Computed values

1. SrPd4Si4 (I4/m): r²SCAN bare Drude plasma energy 2.51 eV, unscreened plasma energy (minimum over polarisation directions) 2.18 eV, lowest plasmon frequency 14.69 eV, αs (opaque sample) 55 %, visible light transmittance of a 10 nm film 21 %, width of the energy range where the principal components of Re ε differ in sign 0.00 eV
2. Mg3RhIn3 (C2/m): r²SCAN bare Drude plasma energy 4.62 eV, unscreened plasma energy (minimum over polarisation directions) 3.60 eV, lowest plasmon frequency 12.06 eV, negative of the ratio of the real to the imaginary part of the permittivity at 633 nm 0.44, αs (opaque sample) 30 %, visible light transmittance of a 10 nm film 17 %
3. CaRhAs (I4/mmm): r²SCAN bare Drude plasma energy 3.36 eV, unscreened plasma energy (minimum over polarisation directions) 1.77 eV, lowest plasmon frequency 11.91 eV, αs (opaque sample) 52 %, visible light transmittance of a 10 nm film 34 %, width of the energy range where the principal components of Re ε differ in sign 0.05 eV
4. Zr3Ru3Ge2B (P-62m): r²SCAN bare Drude plasma energy 3.48 eV, unscreened plasma energy (minimum over polarisation directions) 1.36 eV, lowest plasmon frequency 20.00 eV, αs (opaque sample) 44 %, visible light transmittance of a 10 nm film 16 %, width of the energy range where the principal components of Re ε differ in sign 0.35 eV
5. Ni2Cu3Ga (Cmcm): r²SCAN bare Drude plasma energy 5.24 eV, unscreened plasma energy (minimum over polarisation directions) 4.87 eV, lowest plasmon frequency 13.53 eV, negative of the ratio of the real to the imaginary part of the permittivity at 633 nm 0.45, αs (opaque sample) 34 %, visible light transmittance of a 10 nm film 27 %
6. Sc2RuRh (Fm-3m): r²SCAN bare Drude plasma energy 6.46 eV, lowest plasmon frequency 10.90 eV, negative of the ratio of the real to the imaginary part of the permittivity at 633 nm 0.28, αs (opaque sample) 42 %, visible light transmittance of a 10 nm film 40 %, average interband contribution to Im(ε) in the 800–2500 nm range 20
7. ZrNiPt (Cmcm): r²SCAN bare Drude plasma energy 3.84 eV, unscreened plasma energy (minimum over polarisation directions) 3.22 eV, lowest plasmon frequency 12.85 eV, negative of the ratio of the real to the imaginary part of the permittivity at 633 nm 0.07, αs (opaque sample) 39 %, visible light transmittance of a 10 nm film 19 %
8. Er2Ni12As7 (P-6): r²SCAN bare Drude plasma energy 1.97 eV, unscreened plasma energy (minimum over polarisation directions) 1.29 eV, lowest plasmon frequency 19.03 eV, αs (opaque sample) 45 %, visible light transmittance of a 10 nm film 33 %, width of the energy range where the principal components of Re ε differ in sign 0.00 eV